Simulation summary

TaN [P-62m, hexagonal], silver substituting for tantalum (Ag(Ta)), most favorable crystallographically distinct site / PBEsol on r2SCAN geometries (remark: not checked against measurements; may not be converged with the cell's size) / solution energy (against bulk Ag and bulk Ta): 4.45 eV
melt-quenched amorphous InGaZnO4 (quench rate 3 K/ps), H atom (neighbours Zn at 1.87 Å (which has 3 O), In at 1.94 Å (5 O); nearest O at 2.64 and 2.66 Å) at an O vacancy holding one H (charge +1; as H on metal; the missing O was bonded to 2 In and 2 Zn; nearest metals Zn at 1.9 Å, In at 2.0 Å, Zn at 2.3 Å, In at 2.4 Å and Ga at 3.4 Å) / LAK on r2SCAN geometries (remark: such values missed their lab check, which had only other elements; a learned potential made the glass) / quadrupole coupling C_Q of ²H: 0.049 MHz / field-gradient asymmetry η: 0.18
SiH3SiH2 adsorbed on Ni-terminated δ-Ni2Si(100) (axes b < a < c) precovered with 2.9 CH2CHCH2 per nm², 1.05 nm² cell / optB88-vdW//rev-vdW-DF2 (remark: the same calculation in rev-vdW-DF2 missed its lab check on clean surfaces; the layer rearranges into a higher form than its reference, and a lower one may exist; an adsorbate has partly split) / formation energy (against SiH4(g) and H2(g)): -1.39 eV
amorphous Ga-Zn oxide (Ga:Zn = 1:5), O atom (bonded to 1 Ga and 3 Zn; 2.72 Å from the defect) at an O vacancy (charge 0; the missing O was bonded to 4 Zn; nearest metals Zn at 1.6 Å, Zn at 1.7 Å, Zn at 1.9 Å, Zn at 2.4 Å and Zn at 3.1 Å) / LAK on r2SCAN geometries (remark: such values missed their lab check; a learned potential made the glass) / quadrupole coupling C_Q of ¹⁷O: -2.30 MHz
α-AlF3(01-12) at its fivefold-coordinated site, ligand transfer F* + AlCl(CH3)2 → Cl* + AlF(CH3)2, which hands Cl to a top Al atom (originally bonded to 5 F), 1.92 nm² surface cell / RPBE//r2SCAN+rVV10 (remark: not checked against measurements; the ligand ends on another atom) / reaction energy (from the most strongly bound state found to the separated products): 1.67 eV
gaseous InMe2(iPr-amd), name: (N,N'-diisopropylacetamidinato)dimethylindium / PBE0-D3(BJ)//ωB97X-D3(BJ) (remark: not checked against measurements; the ion is at best metastable) / adiabatic electron affinity (the anion is rearranged): -0.15 eV / anion vertical detachment energy (the anion is rearranged): 1.73 eV
OH-terminated α-cristobalite SiO2(101) with 4.9 single Si-OH groups per nm², band of the O-H stretch of hydrogen-bonded OH bonded to Si (the higher in wavenumber of 2 such; one mode per cell) at the reacting site before the step O-Mo(NMe2)3* → O-MoH(NMe2)2* + MeN=CH2 (earlier: Mo(NMe2)4 binds at O-H and loses NMe2 as HNMe2), cell area 1.6 nm² / PBEsol (remark: not checked against measurements; rough, from few k-points) / infrared intensity (per cell, summed over both in-plane directions): 990 km/mol
orthorhombic (Pca2_1) Hf0.5Zr0.5O2(001) ferroelectric capacitor with Ti-terminated TiN(111) electrodes at zero bias, 8 cation planes, ordered alloy model, TiN in the rock-salt structure strained to fit the film, abrupt interfaces with a single polar domain, P counted from cubic fluorite, top-interface first electrode plane with its metal swapped for W, polarized toward the top interface / TASK on r2SCAN+rVV10 geometries (remark: not checked against measurements) / out-of-plane electric field in the film (negative if it opposes the polarization): 4.1 MV/cm